DFT (LDA) run on TaW5(100) surface (P2/m, #10), slab thickness = 5.5 Å finished: DOS near EF (about ±0.2 eV) = 0.968 states/eV per atom
DFT-PBE run on hcp Rh (P63/mmc), (0001) surface, 19.5 Å film finished: DOS near EF (about ±0.2 eV) = 1.745 states/eV per atom